CCSD(T)//PBE0-D3(BJ) gives the gas-phase reaction Zn(OAc)2 → Zn(OAc) + OAc (remark: not checked against measurements; the program warned about an electronic state) a reaction enthalpy for bond cleavage at 298 K of 455.5 kJ mol⁻¹.
ωB97M-V/SMD//B3LYP-D4 predicts that the fourth transition structure for aqueous-phase cleavage of Si-N in Si(NH2)2(OH)-NHSiH3 by HF2⁻ ion, as a cluster model of silicon nitride (2 further explicit waters, etchant at 1 mol/L, associative path; at this point: Si-N breaks and H transfer) has a Wiberg bond index (WBI) for the Si-N bond to the departing group of 0.03, an IAO charge on the central Si atom of 1.90 e and an IAO partial charge of the leaving nitrogen atom of -1.05 e.
r2SCAN predicts that a Ga atom (bonded to 6 O; to 4 O without the defect; 3.02 Å from the defect) at an O vacancy holding two H (charge +2; as one H on metal and a hydroxyl; the missing O was bonded to 2 In and 1 Ga; nearest metals Ga at 1.9 Å, In at 2.3 Å, In at 2.4 Å, In at 3.4 Å and Ga at 3.5 Å) in amorphous oxide of In and Ga in the atomic ratio 1:2 (remark: not checked against measurements; a learned potential made the glass; includes a lasting rearrangement of the glass; without the cell's charged background, about 0.2 eV higher per unit of positive charge; with the core hole its sign may differ) has a Ga 1s BE shift (initial state only) vs. mean Ga BE of the defect-free film of 0.34 eV and a defect-induced initial-state shift in the Ga 1s binding energy of the same atom of 0.06 eV.
HSE06 gives a vacancy of Sc in cubic Sc2O3 (Ia-3) (on the Sc site with 6 O neighbours at a mean 2.12 Å, net spin 1 μB at charge -2 and 0 μB at charge -3) (remark: one charge is never the lowest (negative U)) a (2-/3-) triple acceptor level above the valence band of 1.48 eV and a (2-/3-) triple acceptor level below the conduction band of 4.23 eV.
HSE06 ΔSCF on r2SCAN geometries predicts that an O atom (neighbours Zn at 1.95 Å (which has 5 O), Zn at 1.99 Å (4 O), Zn at 2.02 Å (4 O), In at 2.08 Å (4 O); 2.54 Å from the defect) at interstitial H (charge -1; as H on metal; nearest metals Zn at 1.7 Å, In at 1.9 Å, In at 2.8 Å, Zn at 2.8 Å and Zn at 2.9 Å) in amorphous oxide of In and Zn in the atomic ratio 1:5 (remark: not checked against measurements; a learned potential made the glass; usually not the lowest form at this charge; without the cell's charged background, about 0.2 eV higher per unit of positive charge) has an EB(O 1s) − ⟨EB(O 1s, defect-free film)⟩ of -0.35 eV.
optB88-vdW//rev-vdW-DF2 gives the reaction Al(CH3)2(Cp)* → Al(CH3)2* + (Cp)* on Al/Cu-terminated θ-CuAl2(101) (remark: this method puts whole depositions too far uphill) a reaction energy at infinite separation of the adsorbed species of -0.02 eV.
HSE06 on r2SCAN geometries predicts that an H atom (of a hydroxyl; nearest O at 0.981 and 1.82 Å; its O has Zn at 2.02 Å (which has 5 O), In at 2.17 Å (6 O), Zn at 2.18 Å (5 O)) at interstitial H (charge +1; as a hydroxyl; nearest metals Zn at 2.4 Å, Ga at 2.4 Å, In at 2.4 Å, Zn at 2.6 Å and In at 2.7 Å) in amorphous mixed oxide of indium, gallium and zinc in the atomic proportions 2:1:3 (remark: such values missed their lab check, which had only other elements; a learned potential made the glass; includes a lasting rearrangement of the glass) has an electric quadrupole coupling constant C_Q of the ²H nucleus of 0.243 MHz and an EFG asymmetry parameter η of 0.08.
RPBE gives an ordinary Ge–Ge bond in the vicinity of the interface of nitrided GeO2 with (001) germanium (1.1 Å into the Ge from interface 2, total charge 0, reaction: among the atoms of Ge-Ge + NH3, a step that breaks Ge-N, Ge-Ge and N-H and forms Ge-H, Ge-H, Ge-O and Ge-N) (remark: one path at one site in one model; an end point may not be fully relaxed; not checked against measurements) a final-state energy on the reaction path, measured from the unreacted neutral site and isolated NH3 of 2.17 eV.
HSE06 ΔSCF on r2SCAN+rVV10 geometries predicts that a surface O atom (bonded to 2 Si, and to Al of the adsorbate; 0.6 Å below the adsorbate-free surface's top heavy atom) beside intact adsorbed AlCl3 on a-SiO2 with F coverage of 4.1 nm⁻² (coverage 0.69 per nm²) (remark: its lab check passed, but had no case like this; one small patch, and a learned potential made the glass; the surface is metastable, as it has a lower form) has an O 1s core ionization energy (relative to the vacuum level of the surface with no adsorbate, calibrated using one experimental peak) of 539.97 eV and a XPS chemical shift of O 1s from the substrate component of 1.17 eV.
RPBE on r2SCAN geometries predicts that vacancy-assisted Ru migration in ScAl (Pm-3m, no. 221) (on Al's site, paired with a vacancy of Al, rich limits set by the pure elements or spontaneous vacancies, ignoring other compounds) (remark: the same calculation in r2SCAN missed its lab check; the whole cell distorts, so it may depend on the cell's size; an upper bound; diffusion in real samples may be far faster) has an activation energy of diffusion with equilibrium vacancies, Sc-rich of 2.80 eV and an activation energy of diffusion with equilibrium vacancies, Al-rich of 3.66 eV.
HSE06 predicts that the vacancy-Hf pair (V_{O}–Hf_{Al}) in sapphire (Al2O3) (charge -2, spin 1/2, about C1 symmetry, nucleus: O with 4 Al at 1.88 to 1.93 Å, 3.38 Å from the atom with the most spin) (remark: the sign means little, as η is near 1) has a ¹⁷O quadrupole coupling constant of 2.11 MHz and an EFG asymmetry parameter η of 0.97.
r2SCAN gives an O atom (bonded to 2 Ga and 1 Zn; 1.67 Å from the defect) at an O vacancy (charge +2; the missing O was bonded to 2 Ga and 1 Zn; nearest metals Ga at 1.9 Å, Zn at 2.1 Å, Ga at 2.6 Å, Ga at 3.4 Å and Ga at 3.4 Å) in amorphous In-Ga-Zn oxide (In:Ga:Zn = 1:4:1) (remark: such values missed their lab check; a learned potential made the glass; includes a lasting rearrangement of the glass) a NQCC C_Q for ¹⁷O of 6.66 MHz and an EFG asymmetry parameter η of 0.46.